{"formula": "isolated Zn adatom on H-terminated Ge(100)-(2×1) (one H per dimer atom)", "xc": "r²SCAN+rVV10", "minimum adatom–H distance in the ground-state adsorption geometry [angstrom]": 3.04, "adatom height at the lowest-energy site, relative to the outermost atom of the clean surface [angstrom]": -0.29, "Bader charge at the lowest-energy site [e]": 0.06, "adatom local spin magnetic moment, magnitude, by Hirshfeld analysis at the energetically most favourable site [Bohr magnetons]": 0.00}
{"formula": "amorphous Ga-Zn oxide (Ga:Zn = 1:5)", "case": "Zn atom (bonded to 5 O at 1.93 to 2.49 Å), defect-free, quenched sample 7", "xc": "r²SCAN with semicore states", "remark": "such values missed their lab check; a learned potential made the glass", "zinc-67 quadrupolar coupling C_Q [MHz]": -29.8}
{"formula": "amorphous In-Ga-Zn-O (In:Ga:Zn = 1:1:2)", "case": "Zn atom (neighbours O at 1.92, 1.94 and 2.07 Å; H at 1.62 Å; nearest metal Zn at 2.73 Å; 1.62 Å from the defect) at an O vacancy holding one H (charge -1; as H on metal; the missing O was bonded to 1 In, 1 Ga and 2 Zn; nearest metals In at 2.0 Å, Zn at 2.0 Å, Zn at 2.1 Å, Ga at 2.2 Å and Zn at 3.4 Å)", "xc": "r²SCAN ΔSCF", "remark": "not checked against measurements; a learned potential made the glass; metals trap two of the electrons, and in HSE06 such forms are almost never as stable as charge +1; without the cell's charged background, about 0.2 eV higher per unit of positive charge", "ΔBE(Zn 2p) relative to the Zn mean in the defect-free film [eV]": 0.23}
{"formula": "(101) surface of α-cristobalite SiO2 with 4.9 Q³ silanols/nm²", "case": "band of the Sn-O stretch of OH bonded to Hf and Sn (one mode per cell) at the reacting site after the step Sn-O-H* + HfCl4 → Sn-O-HfCl3* + HCl (earlier: SnCl4 binds at O-H and loses Cl as HCl, then H2O replaces the grafted group's Cl with OH, releasing HCl (three times)), 1.6 nm² cell", "xc": "PBEsol", "remark": "such values missed their lab check in r2SCAN+rVV10; the product may have lower forms; less sure, as it couples to atoms that were held", "harmonic frequency ω [cm-1]": 484}
{"formula": "TiO2(110) (rutile, fluorinated, terminal F: 5.2 nm⁻², bridging F: 5.2 nm⁻²)", "case": "etch step *TiF + *O + HF(g) + H2O(g) → *TiF-F + *O-H + H2O(g) (HF splitting its H-F bond over TiF and O, with H2O as the proton's relay), 1.15 nm² cell", "xc": "ωB97M-V//r²SCAN+rVV10", "remark": "not checked against measurements; a higher saddle may lie on the way; sensitive to the slab's thickness; the saddle covers only a later part of the step; the surface is metastable, as it has a lower form", "activation energy from the adsorbed state [eV]": 1.02, "saddle-point energy relative to the separated reactants [eV]": 0.23}
{"formula": "amorphous In-Zn mixed oxide with a molar In-to-Zn ratio of 1:3", "case": "Zn atom (bonded to 4 O at 1.96 to 2.04 Å) (the higher in coupling of 2 such), defect-free, quenched sample 6", "xc": "LAK on r²SCAN geometries", "remark": "such values missed their lab check; a learned potential made the glass", "zinc-67 quadrupolar coupling C_Q [MHz]": 11.7}
{"formula": "oxidation of SiF3-H at the Si-H bond by aqueous H2O2 in the presence of HCl", "case": "3 further explicit waters, etchant at 1 mol/L, its parts already together, multistep oxidation", "xc": "LC-ωPBE-D3(BJ)/SMD//B3LYP-D4", "remark": "this method missed its lab check", "G(reactant complex) − G(separated reactants) at 25 °C [kJ/mol]": 29.4, "ΔG(separated reactants → intermediate adduct) at 25 °C [kJ/mol]": 45.0, "Gibbs energy of the second transition state relative to the separated reactants (Si-O forms, H-O forms, Si-H breaks, O-O breaks and H transfer, 25 °C) [kJ/mol]": 111.5, "Gibbs free energy of the product complex relative to the separated reactants at 25 °C [kJ/mol]": -435.3}
{"formula": "amorphous Ga-Zn oxide (Ga:Zn = 5:1)", "case": "Ga atom (with a share of the trapped electrons; neighbours O at 1.82, 1.85, 1.90 and 1.91 Å; nearest metal Ga at 2.80 Å; 2.4 Å from the defect) at an O vacancy (charge 0; the missing O was bonded to 3 Ga; nearest metals Ga at 1.5 Å, Ga at 1.8 Å, Ga at 2.4 Å, Zn at 3.2 Å and Ga at 3.5 Å)", "xc": "HSE06 ΔSCF on r²SCAN geometries", "remark": "not checked against measurements; a learned potential made the glass", "ΔBE(Ga 2p) relative to the Ga mean in the defect-free film [eV]": 0.04}